Relaxed structures from a DFT study of the reaction Ti(OiPr)4 → Ti(OiPr)3* + OiPr* (dissociative adsorption) on bare α-Al2O3(0001)

They can include metastable forms, forms that only their symmetry keeps from distorting, and reference structures, such as a clean host or a free molecule. Many lattices were held, and may come from another functional. Learned potentials proposed many of the starting structures, and made any amorphous part.

A slab (56 Al, 12 C, 28 H, 88 O and 1 Ti atoms), relaxed in r2SCAN+rVV10 with the first 35 atoms held:
185
Lattice="12.5758 0 0 -6.2879 10.891 0 0 0 27.5" pbc="T T F"
Al 0.001 0 6
Al 8.085 1.556 6
Al 3.594 3.112 6
Al -0.897 4.668 6
Al 7.187 6.224 6
Al 2.696 7.78 6
Al -1.796 9.335 6
O 11.002 0.59 6.137
O 1.299 1.069 6.137
O 3.871 1.453 6.137
O 6.511 2.146 6.137
O 9.383 2.625 6.137
O -0.621 3.009 6.137
O 2.019 3.702 6.137
O 4.892 4.181 6.137
O 7.464 4.565 6.137
O -2.472 5.258 6.137
O 0.401 5.737 6.137
O 2.972 6.121 6.137
O 5.612 6.814 6.137
O -4.091 7.293 6.137
O -1.519 7.677 6.137
O 1.121 8.369 6.137
O 3.994 8.848 6.137
O 6.565 9.233 6.137
O -3.37 9.925 6.137
O -0.498 10.404 6.137
O 2.074 10.789 6.137
Al 5.391 1.038 7.002
Al 0.899 2.594 7.002
Al 8.984 4.149 7.002
Al 4.492 5.705 7.002
Al 0.001 7.261 7.002
Al -4.491 8.817 7.002
Al 3.594 10.373 7.002
Al 2.696 0.519 7.281
Al 10.783 2.075 7.278
Al 6.287 3.633 7.274
Al 1.798 5.186 7.285
Al -2.694 6.742 7.283
Al 5.389 8.299 7.286
Al 0.9 9.85 7.28
O 4.279 0.05 8.279
O 6.787 0.549 8.265
O 9.598 0.929 8.277
O -0.213 1.619 8.285
O 2.297 2.109 8.278
O 5.101 2.487 8.263
O 7.862 3.182 8.26
O 10.382 3.678 8.276
O 0.609 4.046 8.283
O 3.383 4.736 8.267
O 5.888 5.236 8.271
O 8.698 5.61 8.283
O -1.111 6.288 8.285
O 1.404 6.783 8.292
O 4.204 7.158 8.279
O 6.973 7.845 8.287
O -3.089 8.336 8.288
O -0.283 8.706 8.287
O 2.48 9.397 8.284
O 4.998 9.9 8.295
O -4.771 10.267 8.285
Al 8.07 1.554 9.129
Al 0.018 0 9.185
Al 3.596 3.116 9.156
Al -0.902 4.675 9.169
Al 7.173 6.226 9.18
Al 2.704 7.779 9.189
Al -1.791 9.323 9.184
Al 5.383 1.022 9.566
Al 0.923 2.597 9.61
Al 8.964 4.181 9.582
Al 4.489 5.713 9.574
Al 0.012 7.254 9.588
Al -4.491 8.811 9.582
Al 3.593 10.359 9.601
O 3.887 1.651 10.439
O 6.677 2.02 10.426
O 9.174 2.527 10.39
O 2.222 3.61 10.428
O 7.45 4.799 10.434
O 8.378 0.12 10.47
O 11.199 0.512 10.484
O 1.077 0.977 10.503
O -0.625 3.208 10.461
O 4.714 4.094 10.458
O -2.283 5.111 10.495
O 0.22 5.628 10.491
O 2.996 6.324 10.499
O 5.775 6.707 10.489
O 8.307 7.198 10.498
O -1.496 7.863 10.496
O 1.304 8.256 10.496
O 3.81 8.744 10.467
O 6.586 9.449 10.49
O -3.203 9.8 10.494
O -0.676 10.301 10.483
Al 10.715 2.107 11.21
Al 6.293 3.637 11.421
Al 2.69 0.533 11.469
Al 1.796 5.148 11.493
Al -2.69 6.693 11.505
Al 5.386 8.33 11.485
Al 0.929 9.856 11.491
Al 8.068 1.564 11.686
Al 3.587 3.101 11.712
Al 0.001 0.063 11.806
Al -0.859 4.62 11.768
Al 7.198 6.211 11.764
Al 2.707 7.801 11.777
Al -1.783 9.319 11.764
O 2.469 1.996 12.509
O 7.688 3.098 12.473
O 6.992 0.463 12.615
O 9.669 1.185 12.556
O 5.123 2.69 12.571
O 10.522 3.483 12.631
O 0.637 4.162 12.61
O 3.201 4.613 12.619
O 6.069 5.106 12.62
O 8.71 5.752 12.632
O -1.287 6.137 12.645
O 1.585 6.661 12.628
O 4.223 7.382 12.645
O 6.789 7.75 12.621
O -2.902 8.202 12.629
O -0.256 8.91 12.63
O 2.337 9.344 12.637
O 5.145 9.831 12.591
O -4.771 10.489 12.642
O -2.188 10.847 12.614
Al 5.396 1.032 12.72
Al 4.489 5.71 12.672
Al 0 7.239 12.725
Al -4.479 8.819 12.663
O -0.356 1.601 12.948
Al 8.898 4.12 13.106
Al 3.606 10.391 13.107
Al 1.132 2.655 13.36
Ti 10.739 2.101 14.118
H 3.654 2.712 14.611
O 10.228 0.264 14.746
H 6.451 2.588 14.736
O 9.145 3.304 14.68
H 2.976 0.362 14.998
O 1.627 2.643 15.022
H 0.337 5.069 14.986
H 6.459 10.296 14.974
H 7.536 1.233 15.143
H 7.09 4.923 15.247
C 2.965 2.471 15.436
C 7.126 2.182 15.497
O -0.978 2.822 15.464
H -1.335 5.47 15.455
H 4.259 9.295 15.539
C 3.197 1.021 15.841
C 8.234 3.181 15.787
C -0.366 5.113 15.821
C 4.48 10.333 15.828
C 5.979 10.508 15.933
C 7.681 4.56 16.097
H -0.044 0.638 16.224
H 4.235 0.853 16.156
H 3.053 4.462 16.268
H 8.485 5.276 16.29
H 6.557 1.999 16.413
C -0.507 3.74 16.454
H 8.828 2.814 16.633
C 3.267 3.434 16.577
H 0.011 5.818 16.568
H 2.541 0.756 16.679
H 0.482 3.365 16.724
H 6.376 9.818 16.684
H 4.319 3.371 16.876
H 7.026 4.523 16.972
H 2.659 10.53 16.974
C 3.734 10.675 17.098
H 10.207 0.828 17.366
H -2.383 4.207 17.445
H 2.652 3.202 17.454
C -1.418 3.749 17.667
H 4.08 10.045 17.921
H -1.577 2.74 18.054
H -0.939 4.337 18.456

A slab (56 Al, 12 C, 28 H, 88 O and 1 Ti atoms), relaxed in r2SCAN+rVV10 with the first 35 atoms held:
185
Lattice="12.5758 0 0 -6.2879 10.891 0 0 0 27.5" pbc="T T F"
Al 0.001 0 6
Al 8.085 1.556 6
Al 3.594 3.112 6
Al -0.897 4.668 6
Al 7.187 6.224 6
Al 2.696 7.78 6
Al -1.796 9.335 6
O 11.002 0.59 6.137
O 1.299 1.069 6.137
O 3.871 1.453 6.137
O 6.511 2.146 6.137
O 9.383 2.625 6.137
O -0.621 3.009 6.137
O 2.019 3.702 6.137
O 4.892 4.181 6.137
O 7.464 4.565 6.137
O -2.472 5.258 6.137
O 0.401 5.737 6.137
O 2.972 6.121 6.137
O 5.612 6.814 6.137
O -4.091 7.293 6.137
O -1.519 7.677 6.137
O 1.121 8.369 6.137
O 3.994 8.848 6.137
O 6.565 9.233 6.137
O -3.37 9.925 6.137
O -0.498 10.404 6.137
O 2.074 10.789 6.137
Al 5.391 1.038 7.002
Al 0.899 2.594 7.002
Al 8.984 4.149 7.002
Al 4.492 5.705 7.002
Al 0.001 7.261 7.002
Al -4.491 8.817 7.002
Al 3.594 10.373 7.002
Al 2.696 0.52 7.281
Al 10.781 2.074 7.28
Al 6.287 3.63 7.281
Al 1.798 5.186 7.283
Al -2.693 6.742 7.282
Al 5.39 8.3 7.283
Al 0.9 9.854 7.28
O 4.272 0.063 8.276
O 6.787 0.564 8.27
O 9.597 0.935 8.275
O -0.21 1.621 8.272
O 2.297 2.118 8.274
O 5.106 2.492 8.283
O 7.868 3.181 8.273
O 10.387 3.678 8.279
O 0.614 4.041 8.272
O 3.383 4.726 8.286
O 5.895 5.228 8.291
O 8.693 5.603 8.288
O -1.118 6.288 8.281
O 1.403 6.783 8.281
O 4.212 7.156 8.282
O 6.97 7.841 8.289
O -3.095 8.337 8.278
O -0.286 8.708 8.276
O 2.488 9.396 8.276
O 4.995 9.888 8.284
O -4.784 10.267 8.286
Al -0.003 0.007 9.181
Al 8.082 1.56 9.151
Al 3.59 3.105 9.183
Al -0.889 4.668 9.174
Al 7.186 6.226 9.19
Al 2.703 7.778 9.168
Al -1.8 9.332 9.161
Al 5.38 1.047 9.595
Al 0.903 2.591 9.565
Al 8.985 4.157 9.567
Al 4.497 5.696 9.58
Al -0.001 7.252 9.598
Al -4.5 8.819 9.578
Al 3.606 10.372 9.599
O 8.352 0.096 10.433
O 11.206 0.481 10.436
O 3.865 1.676 10.448
O 9.197 2.543 10.449
O 0.209 5.617 10.438
O -0.682 10.3 10.437
O 1.116 0.988 10.488
O 6.699 2.012 10.479
O -0.597 3.209 10.478
O 2.183 3.582 10.485
O 4.715 4.081 10.497
O 7.487 4.763 10.5
O -2.306 5.146 10.49
O 2.995 6.325 10.467
O 5.776 6.693 10.502
O 8.298 7.211 10.496
O -1.498 7.907 10.484
O 1.309 8.277 10.455
O 3.78 8.758 10.509
O 6.571 9.433 10.5
O -3.206 9.808 10.468
Al 0.887 9.86 11.327
Al 10.785 2.062 11.437
Al 2.707 0.522 11.466
Al 6.288 3.59 11.501
Al 1.789 5.191 11.453
Al -2.668 6.76 11.494
Al 5.36 8.316 11.512
Al 8.096 1.532 11.715
Al -1.784 9.358 11.737
Al 3.623 3.08 11.772
Al -0.887 4.697 11.758
Al 7.183 6.223 11.773
Al 2.673 7.78 11.753
Al 6.256 10.882 11.77
O 9.628 1.096 12.474
O 1.532 6.669 12.521
O -2.175 10.887 12.549
O 7.007 0.38 12.644
O -0.413 1.522 12.625
O 2.478 1.996 12.628
Al 0.896 2.591 12.622
O 5.14 2.623 12.631
O 7.703 3.044 12.619
O -2.009 3.558 12.607
Al 8.986 4.152 12.626
O 0.624 4.26 12.624
O 3.195 4.621 12.616
O 6.072 5.094 12.634
O 8.715 5.822 12.627
O -1.265 6.232 12.605
O 4.185 7.365 12.642
O 6.772 7.749 12.636
O -2.892 8.251 12.631
O -0.223 8.981 12.638
O 5.111 9.798 12.639
O -4.774 10.478 12.618
Al 4.492 5.7 12.684
Al -4.489 8.814 12.675
O 2.238 9.295 12.754
Al 5.402 0.987 13.095
Al 0.017 7.275 13.054
Al 3.579 10.412 13.107
Ti 0.958 9.831 14.422
H 10.077 1.604 14.551
O 5.776 0.274 14.73
H 2.017 5.598 14.731
O 0.4 7.855 14.703
O 2.84 10.69 14.734
H 3.435 1.632 14.861
H 7.778 2.188 14.9
H -0.459 5.262 14.962
H -2.93 10.005 14.987
C 9.559 1.061 15.351
H 2.805 7.027 15.424
C 2.03 6.274 15.591
C 4.082 1.641 15.747
H 4.747 2.508 15.687
C 8.385 1.922 15.768
C -0.452 5.909 15.846
C 0.672 6.931 15.777
C 4.873 0.35 15.858
H -1.426 6.401 15.922
H -1.708 9.099 15.907
C -2.305 10.015 15.885
H 11.339 0.1 16.099
H 8.769 2.849 16.208
O 0.997 9.716 16.228
C 10.574 0.798 16.448
H 7.746 1.438 16.51
H 2.289 5.703 16.489
H 3.443 1.756 16.627
H 5.511 0.377 16.747
H 11.072 1.742 16.691
H -0.31 5.276 16.727
H 0.664 7.531 16.687
H -2.949 10.036 16.769
H 3.443 9.035 16.868
H 10.131 0.405 17.364
C 1.536 9.814 17.532
C 2.753 8.915 17.704
H 1.852 10.855 17.682
H 2.463 7.865 17.772
H 0.114 8.467 18.466
H -0.4 10.161 18.468
H 3.277 9.182 18.627
C 0.462 9.499 18.567
H 0.876 9.622 19.571

A slab (56 Al, 12 C, 28 H, 88 O and 1 Ti atoms), relaxed in r2SCAN+rVV10 with the first 35 atoms held:
185
Lattice="12.5758 0 0 -6.2879 10.891 0 0 0 27.5" pbc="T T F"
Al 0.001 0 6
Al 8.085 1.556 6
Al 3.594 3.112 6
Al -0.897 4.668 6
Al 7.187 6.224 6
Al 2.696 7.78 6
Al -1.796 9.335 6
O 11.002 0.59 6.137
O 1.299 1.069 6.137
O 3.871 1.453 6.137
O 6.511 2.146 6.137
O 9.383 2.625 6.137
O -0.621 3.009 6.137
O 2.019 3.702 6.137
O 4.892 4.181 6.137
O 7.464 4.565 6.137
O -2.472 5.258 6.137
O 0.401 5.737 6.137
O 2.972 6.121 6.137
O 5.612 6.814 6.137
O -4.091 7.293 6.137
O -1.519 7.677 6.137
O 1.121 8.369 6.137
O 3.994 8.848 6.137
O 6.565 9.233 6.137
O -3.37 9.925 6.137
O -0.498 10.404 6.137
O 2.074 10.789 6.137
Al 5.391 1.038 7.002
Al 0.899 2.594 7.002
Al 8.984 4.149 7.002
Al 4.492 5.705 7.002
Al 0.001 7.261 7.002
Al -4.491 8.817 7.002
Al 3.594 10.373 7.002
Al 2.695 0.52 7.281
Al 10.782 2.074 7.28
Al 6.287 3.63 7.281
Al 1.798 5.186 7.283
Al -2.693 6.742 7.281
Al 5.39 8.3 7.283
Al 0.9 9.854 7.28
O 4.272 0.064 8.275
O 6.787 0.564 8.27
O 9.597 0.935 8.275
O -0.209 1.621 8.272
O 2.297 2.118 8.274
O 5.106 2.493 8.284
O 7.867 3.181 8.273
O 10.386 3.679 8.279
O 0.614 4.041 8.272
O 3.384 4.727 8.286
O 5.896 5.228 8.291
O 8.693 5.603 8.288
O -1.118 6.288 8.282
O 1.404 6.783 8.282
O 4.212 7.156 8.283
O 6.97 7.84 8.289
O -3.095 8.336 8.277
O -0.285 8.708 8.276
O 2.488 9.396 8.276
O 4.996 9.888 8.284
O -4.784 10.266 8.284
Al -0.002 0.007 9.179
Al 8.082 1.56 9.15
Al 3.589 3.105 9.184
Al -0.888 4.667 9.175
Al 7.186 6.226 9.191
Al 2.704 7.778 9.169
Al -1.801 9.332 9.157
Al 5.379 1.048 9.594
Al 0.904 2.592 9.568
Al 8.985 4.158 9.566
Al 4.497 5.696 9.581
Al 0 7.252 9.598
Al -4.501 8.817 9.577
Al 3.607 10.373 9.599
O 8.35 0.095 10.432
O 11.208 0.481 10.433
O 3.865 1.676 10.449
O 9.197 2.545 10.446
O 0.21 5.617 10.44
O -0.681 10.3 10.434
O 1.117 0.986 10.485
O 6.697 2.011 10.482
O -0.599 3.211 10.475
O 2.185 3.582 10.484
O 4.717 4.08 10.501
O 7.489 4.763 10.503
O -2.306 5.146 10.492
O 2.996 6.325 10.467
O 5.776 6.693 10.503
O 8.299 7.211 10.497
O -1.499 7.905 10.482
O 1.311 8.277 10.457
O 3.779 8.76 10.511
O 6.571 9.432 10.5
O -3.207 9.805 10.465
Al 0.886 9.86 11.326
Al 10.788 2.064 11.431
Al 2.704 0.523 11.462
Al 6.288 3.589 11.505
Al 1.791 5.189 11.453
Al -2.667 6.759 11.494
Al 5.361 8.317 11.513
Al 8.099 1.533 11.713
Al -1.785 9.354 11.729
Al 3.622 3.078 11.777
Al -0.885 4.696 11.76
Al 7.184 6.223 11.774
Al 2.674 7.782 11.756
Al 6.256 10.883 11.769
O 9.634 1.093 12.459
O 1.535 6.668 12.523
O -2.178 10.884 12.533
O 7.014 0.383 12.65
O -0.412 1.523 12.625
O 2.48 1.993 12.633
O 5.139 2.619 12.639
O 7.705 3.043 12.62
O -2.009 3.557 12.606
Al 8.986 4.153 12.622
O 0.625 4.257 12.626
O 3.195 4.62 12.617
O 6.073 5.094 12.636
O 8.717 5.822 12.629
O -1.262 6.232 12.607
O 4.187 7.364 12.641
O 6.773 7.75 12.637
O -2.891 8.251 12.632
O -0.223 8.979 12.628
O 5.111 9.799 12.638
O -4.776 10.479 12.618
Al 0.899 2.589 12.651
Al 4.493 5.698 12.684
Al -4.489 8.817 12.672
O 2.239 9.294 12.769
Al 5.403 0.977 13.079
Al 0.021 7.277 13.053
Al 3.58 10.417 13.111
Ti 0.953 9.838 14.424
H 9.975 1.686 14.479
O 5.698 0.214 14.704
H 1.87 5.498 14.724
O 0.404 7.866 14.703
O 2.838 10.732 14.728
H 3.715 0.594 15.003
H 7.67 2.154 14.977
H -0.626 5.349 15.026
H -2.254 9.051 15.061
C 9.535 1.127 15.311
H 2.769 6.88 15.367
C 4.545 0.181 15.597
C 1.948 6.186 15.57
C 8.355 1.939 15.8
C 0.646 6.941 15.783
H 11.43 0.295 15.913
C -0.545 6.003 15.901
H -1.477 6.564 16.001
C -2.113 9.651 15.965
H 8.726 2.897 16.178
O 1.046 9.722 16.229
C 10.635 0.918 16.335
H 5.019 2.11 16.435
H 2.191 5.615 16.473
H -3.052 9.657 16.526
H 7.797 1.454 16.603
H 11.073 1.892 16.574
H 3.574 9.058 16.598
H -1.341 9.186 16.581
H 0.708 7.553 16.684
C 4.818 1.09 16.776
H -0.42 5.371 16.786
H 10.289 0.464 17.265
H 5.682 0.739 17.341
H 3.95 1.113 17.441
H 2.685 7.843 17.541
C 2.964 8.897 17.487
C 1.73 9.79 17.467
H 2.053 10.829 17.605
H 3.567 9.131 18.369
H 0.45 8.401 18.542
C 0.783 9.441 18.609
H -0.099 10.082 18.614
H 1.305 9.567 19.562

A slab (56 Al, 12 C, 28 H, 88 O and 1 Ti atoms), relaxed in r2SCAN+rVV10 with the first 35 atoms held:
185
Lattice="12.5758 0 0 -6.2879 10.891 0 0 0 27.5" pbc="T T F"
Al 0.001 0 6
Al 8.085 1.556 6
Al 3.594 3.112 6
Al -0.897 4.668 6
Al 7.187 6.224 6
Al 2.696 7.78 6
Al -1.796 9.335 6
O 11.002 0.59 6.137
O 1.299 1.069 6.137
O 3.871 1.453 6.137
O 6.511 2.146 6.137
O 9.383 2.625 6.137
O -0.621 3.009 6.137
O 2.019 3.702 6.137
O 4.892 4.181 6.137
O 7.464 4.565 6.137
O -2.472 5.258 6.137
O 0.401 5.737 6.137
O 2.972 6.121 6.137
O 5.612 6.814 6.137
O -4.091 7.293 6.137
O -1.519 7.677 6.137
O 1.121 8.369 6.137
O 3.994 8.848 6.137
O 6.565 9.233 6.137
O -3.37 9.925 6.137
O -0.498 10.404 6.137
O 2.074 10.789 6.137
Al 5.391 1.038 7.002
Al 0.899 2.594 7.002
Al 8.984 4.149 7.002
Al 4.492 5.705 7.002
Al 0.001 7.261 7.002
Al -4.491 8.817 7.002
Al 3.594 10.373 7.002
Al 2.695 0.52 7.282
Al 10.78 2.074 7.28
Al 6.289 3.631 7.282
Al 1.799 5.186 7.28
Al -2.695 6.741 7.281
Al 5.39 8.298 7.282
Al 0.901 9.854 7.283
O 4.276 0.061 8.29
O 6.787 0.556 8.281
O 9.593 0.929 8.278
O -0.208 1.618 8.274
O 2.301 2.109 8.283
O 5.098 2.487 8.286
O 7.867 3.174 8.279
O 10.379 3.674 8.272
O 0.615 4.047 8.274
O 3.383 4.732 8.273
O 5.89 5.229 8.274
O 8.699 5.604 8.282
O -1.115 6.293 8.274
O 1.404 6.79 8.281
O 4.206 7.152 8.272
O 6.976 7.838 8.284
O -3.087 8.34 8.29
O -0.289 8.715 8.289
O 2.474 9.401 8.282
O 4.996 9.895 8.28
O -4.77 10.268 8.279
Al 0.009 0 9.162
Al 8.081 1.552 9.165
Al 3.59 3.117 9.181
Al -0.9 4.672 9.152
Al 7.183 6.216 9.181
Al 2.704 7.781 9.176
Al -1.796 9.336 9.191
Al 5.381 1.038 9.58
Al 0.911 2.595 9.597
Al 8.974 4.158 9.597
Al 4.494 5.702 9.563
Al 0.004 7.268 9.571
Al -4.485 8.808 9.575
Al 3.592 10.364 9.6
O 11.186 0.503 10.449
O 9.201 2.515 10.447
O -0.628 3.21 10.43
O 2.222 3.591 10.436
O 7.457 4.788 10.446
O 3.799 8.728 10.437
O 8.389 0.128 10.498
O 1.086 0.978 10.501
O 3.874 1.653 10.5
O 6.676 2.026 10.468
O 4.708 4.099 10.488
O -2.284 5.126 10.479
O 0.214 5.654 10.451
O 2.996 6.319 10.482
O 5.774 6.693 10.483
O 8.306 7.196 10.497
O -1.496 7.875 10.501
O 1.289 8.26 10.493
O 6.588 9.437 10.458
O -3.208 9.804 10.502
O -0.684 10.322 10.499
Al 10.775 2.083 11.33
Al 1.8 5.173 11.441
Al 5.38 8.303 11.445
Al 2.664 0.536 11.51
Al 6.298 3.634 11.462
Al -2.694 6.703 11.502
Al 0.926 9.871 11.502
Al 12.553 0.001 11.739
Al 8.095 1.579 11.746
Al -0.885 4.646 11.717
Al 3.556 3.1 11.772
Al 7.212 6.195 11.77
Al 2.702 7.81 11.764
Al -1.799 9.334 11.773
O 7.702 3.113 12.542
O 0.646 4.205 12.48
O 5.118 9.787 12.493
O 6.985 0.472 12.634
O 2.409 2.016 12.64
O 5.103 2.697 12.619
O -1.98 3.491 12.63
O 3.179 4.632 12.623
O 6.068 5.108 12.623
Al 4.486 5.703 12.607
O 8.73 5.742 12.624
O -1.282 6.151 12.63
O 1.58 6.669 12.608
Al -0.001 7.261 12.648
O 4.217 7.373 12.621
O 6.782 7.736 12.615
O -2.911 8.206 12.634
O -0.269 8.932 12.633
O 2.328 9.342 12.622
O -4.802 10.475 12.636
O -2.215 10.86 12.637
Al 5.387 1.034 12.684
O 9.648 1.206 12.693
O -0.464 1.51 12.73
Al -4.491 8.809 12.669
Al 0.87 2.625 13.105
Al 8.996 4.106 13.079
Al 3.612 10.384 13.072
Ti 10.811 2.03 14.415
H 0.579 4.855 14.54
H 4.592 8.851 14.488
O 0.082 2.884 14.722
O 9.348 3.4 14.708
O 4.082 10.834 14.741
H 7.04 4.842 14.829
H 6.861 2.344 14.892
H 6.612 10.202 15.064
H 2.564 3.606 15.231
C 4.571 9.573 15.317
C 0.476 4.146 15.368
C 7.68 4.807 15.72
H 8.377 5.649 15.684
H 8.037 1.352 15.784
C 7.481 2.294 15.791
C 8.42 3.485 15.815
H -1.524 4.818 15.821
C 6.005 9.659 15.797
H 6.406 8.644 15.878
H 2.581 8.973 15.864
C 1.846 3.946 15.985
O 10.776 2.005 16.213
C -0.559 4.704 16.318
C 3.571 9.038 16.324
H 2.209 4.903 16.372
H 7.039 4.927 16.598
H -0.221 5.7 16.621
H 3.872 8.028 16.621
H 6.832 2.311 16.672
H 9.038 3.467 16.715
H 1.822 3.224 16.804
H 6.109 10.135 16.771
H 0.55 1.3 17.089
H -0.695 4.101 17.214
H 3.493 9.648 17.228
H 10.771 0.321 17.321
C 10.993 1.382 17.459
C -0.134 1.52 17.91
H 8.993 1.761 18.211
H 0.076 2.527 18.275
C 10.031 1.929 18.503
H 0.061 0.819 18.727
H 10.189 3.001 18.656
H 10.205 1.422 19.457

A slab (56 Al, 12 C, 28 H, 88 O and 1 Ti atoms), relaxed in r2SCAN+rVV10 with the first 35 atoms held:
185
Lattice="12.5758 0 0 -6.2879 10.891 0 0 0 27.5" pbc="T T F"
Al 0.001 0 6
Al 8.085 1.556 6
Al 3.594 3.112 6
Al -0.897 4.668 6
Al 7.187 6.224 6
Al 2.696 7.78 6
Al -1.796 9.335 6
O 11.002 0.59 6.137
O 1.299 1.069 6.137
O 3.871 1.453 6.137
O 6.511 2.146 6.137
O 9.383 2.625 6.137
O -0.621 3.009 6.137
O 2.019 3.702 6.137
O 4.892 4.181 6.137
O 7.464 4.565 6.137
O -2.472 5.258 6.137
O 0.401 5.737 6.137
O 2.972 6.121 6.137
O 5.612 6.814 6.137
O -4.091 7.293 6.137
O -1.519 7.677 6.137
O 1.121 8.369 6.137
O 3.994 8.848 6.137
O 6.565 9.233 6.137
O -3.37 9.925 6.137
O -0.498 10.404 6.137
O 2.074 10.788 6.137
Al 5.39 1.038 7.002
Al 0.899 2.594 7.002
Al 8.984 4.149 7.002
Al 4.492 5.705 7.002
Al 0.001 7.261 7.002
Al -4.49 8.817 7.002
Al 3.594 10.373 7.002
Al 2.695 0.52 7.281
Al 10.782 2.074 7.28
Al 6.287 3.63 7.281
Al 1.797 5.186 7.284
Al -2.692 6.742 7.282
Al 5.39 8.3 7.283
Al 0.9 9.854 7.28
O 4.271 0.064 8.275
O 6.787 0.564 8.268
O 9.597 0.935 8.275
O -0.209 1.621 8.272
O 2.297 2.118 8.275
O 5.105 2.494 8.284
O 7.868 3.181 8.272
O 10.388 3.679 8.279
O 0.614 4.042 8.273
O 3.383 4.727 8.287
O 5.896 5.228 8.291
O 8.694 5.603 8.288
O -1.118 6.288 8.282
O 1.404 6.783 8.284
O 4.212 7.156 8.284
O 6.97 7.841 8.29
O -3.095 8.337 8.278
O -0.285 8.708 8.276
O 2.488 9.396 8.277
O 4.996 9.888 8.285
O -4.784 10.267 8.286
Al 8.081 1.56 9.149
Al -0.003 0.007 9.181
Al 3.589 3.105 9.185
Al -0.887 4.668 9.177
Al 7.187 6.226 9.192
Al 2.704 7.779 9.171
Al -1.799 9.332 9.159
Al 5.379 1.048 9.595
Al 0.904 2.591 9.566
Al 8.986 4.157 9.564
Al 4.497 5.697 9.578
Al 0 7.252 9.599
Al -4.501 8.819 9.578
Al 3.606 10.372 9.6
O 8.349 0.094 10.43
O 11.208 0.48 10.434
O 3.865 1.677 10.449
O 9.198 2.544 10.446
O 0.208 5.618 10.442
O -0.684 10.301 10.433
O 1.117 0.988 10.489
O 6.698 2.012 10.477
O -0.597 3.21 10.477
O 2.184 3.582 10.486
O 4.717 4.082 10.502
O 7.491 4.763 10.5
O -2.307 5.144 10.494
O 2.996 6.324 10.47
O 5.774 6.691 10.505
O 8.297 7.212 10.496
O -1.498 7.905 10.483
O 1.31 8.278 10.459
O 3.779 8.76 10.512
O 6.571 9.432 10.502
O -3.206 9.808 10.468
Al 0.884 9.863 11.329
Al 10.787 2.061 11.432
Al 2.707 0.524 11.466
Al 6.29 3.586 11.502
Al 1.789 5.189 11.459
Al -2.668 6.761 11.495
Al 5.359 8.318 11.516
Al 8.097 1.53 11.711
Al -1.787 9.36 11.733
Al 3.626 3.078 11.778
Al -0.886 4.695 11.765
Al 7.185 6.223 11.775
Al 2.673 7.782 11.759
Al 6.256 10.881 11.772
O 9.632 1.088 12.459
O 1.53 6.669 12.526
O -2.174 10.889 12.547
O 7.013 0.38 12.644
O -0.413 1.521 12.626
O 2.48 1.995 12.633
Al 0.897 2.59 12.628
O 5.144 2.616 12.636
O 7.706 3.042 12.614
O -2.01 3.553 12.604
Al 8.987 4.153 12.604
O 0.626 4.258 12.625
O 3.199 4.622 12.617
O 6.078 5.09 12.634
O 8.717 5.823 12.627
O -1.267 6.229 12.612
O 4.187 7.363 12.64
O 6.772 7.749 12.636
O -2.891 8.251 12.628
O -0.225 8.989 12.625
O 5.111 9.799 12.644
O -4.774 10.478 12.619
Al 4.5 5.698 12.66
Al -4.488 8.813 12.672
O 2.243 9.29 12.776
Al 0.01 7.288 13.037
Al 5.409 0.978 13.099
Al 3.579 10.414 13.118
Ti 0.971 9.817 14.447
H 10.02 1.664 14.456
O 5.778 0.239 14.733
H 2.479 6.033 14.682
O 0.371 7.839 14.697
O 2.835 10.735 14.742
H 3.529 1.753 14.897
H 7.75 2.232 14.854
H -3.061 10.167 14.861
H 0.183 5.839 15.04
C 9.552 1.142 15.297
C 2.135 6.423 15.64
C 0.645 6.697 15.559
C 8.38 2.009 15.717
H -1.908 9.084 15.671
C -2.433 10.039 15.746
C 4.837 0.299 15.836
C 4.152 1.652 15.795
H 4.881 2.467 15.813
H 11.415 0.278 15.944
H 2.685 7.335 15.87
H 8.773 2.96 16.094
C 10.64 0.943 16.336
O 1.049 9.691 16.259
H 2.342 5.684 16.421
H 7.756 1.574 16.5
H 11.108 1.913 16.53
H -3.068 10.022 16.637
H 5.441 0.205 16.739
H 3.495 1.756 16.664
H -1.116 7.076 16.738
C -0.061 6.838 16.889
H 3.531 9.001 16.954
H 10.289 0.541 17.288
H 8.416 0.115 17.378
H 0.002 5.89 17.431
H 0.388 7.617 17.499
C 1.694 10.011 17.483
C 2.832 9.05 17.791
H 2.466 8.045 18.01
H -0.032 10.88 18.492
C 0.691 10.074 18.63
H 0.143 9.138 18.745
H 3.376 9.412 18.668
H 1.23 10.269 19.562
